Calculated properties

crystal & system & method & remark & quadrupole coupling C_Q of ¹⁷O [MHz] & field-gradient asymmetry η \\
\hline
low-density non-crystalline InGaZnO$_4$ (mass density 5.53 g/cm³) & O atom (bonded to 1 In and 2 Ga; 3.66 Å from the defect) at an O vacancy (charge 0; the missing O was bonded to 2 In and 1 Zn; nearest metals In at 1.6 Å, In at 1.9 Å, Zn at 3.4 Å, Zn at 3.4 Å and Zn at 3.5 Å) & r²SCAN & such values missed their lab check; a learned potential made the glass & 5.61 & 0.05 \\